formula & case & functional & remark & defect level (+2/0) above E$_{V}$ of a-Al$_{2}$O$_{3}$ [eV] \\
\hline
an O vacancy near the interface of amorphous Al2O3 on amorphous SiO2 & 5.4 Å into the amorphous Al2O3 from interface 2, at a site bonded to 2 Al & DFT (r2SCAN) & one site in one model; the glass itself may hold the carrier; a nearby site is lower; a lower state of another sort isn't counted; includes a wider rearrangement of the stack; not converged with the cell's size; a lower structure may be missing; the same calculation in HSE06 missed its lab check & 3.42 \\